Simulation summary

Formula; Space group; Functional; Remark; Result
CsKTeSe; P3m1; r2SCAN; -; "hole mass (harmonic mean over directions) 1.889 m_e; shear modulus (Hill average) 6.53 GPa; Young's modulus (Hill average) 16.83 GPa; elastic constant C11 23.24 GPa; elastic constant C12 12.60 GPa; elastic constant C13 8.18 GPa"
RbInP; No. 12; PBEsol; -; "hole mass (harmonic mean over directions) 0.486 m_e; shear modulus (Hill average) 19.47 GPa; Young's modulus (Hill average) 47.62 GPa; Poisson's ratio (Hill average) 0.223; longitudinal speed of sound in a polycrystal 3.463 km/s"
Hf2ZrSnS8; No. 12; r2SCAN+D3(BJ)-ATM+SOC; -; hole mass (harmonic mean over directions) 0.870 m_e
K2MgGeS4; No. 5; PBEsol; doubtful; hole mass (harmonic mean over directions) 1.659 m_e
SnGeO3; No. 148; r2SCAN; doubtful: differences from other cells or methods may come from unequal k-meshes, smearings or other settings; hole mass (harmonic mean over directions) 0.502 m_e
Al2PAs; I-42d; r2SCAN; -; hole mass (harmonic mean over directions) 0.317 m_e
Ga2MnWO8; No. 65; HSEsol; -; "hole mass (harmonic mean over directions) 1.696 m_e; largest spin moment on one atom 2.734 μB"
Ca4MnHgO6; No. 12; r2SCAN; doubtful; hole mass (harmonic mean over directions) 2.743 m_e
RbNaCdTe2; Cccm; mTASK; -; hole mass (harmonic mean over directions) 0.613 m_e
InGaS2; No. 11; PBEsol; -; "hole mass (harmonic mean over directions) 0.565 m_e; shear modulus (Hill average) 7.12 GPa; Young's modulus (Hill average) 18.73 GPa; Poisson's ratio (Hill average) 0.316; longitudinal speed of sound in a polycrystal 2.617 km/s"
BeCdSe2; Pmc21; PBEsol; -; "hole mass (harmonic mean over directions) 0.360 m_e; shear modulus (Hill average) 26.93 GPa; Young's modulus (Hill average) 70.69 GPa; Poisson's ratio (Hill average) 0.312; longitudinal speed of sound in a polycrystal 4.314 km/s"
TlInTiF6; No. 8; r2SCAN+rVV10+SOC; -; hole mass (harmonic mean over directions) 2.218 m_e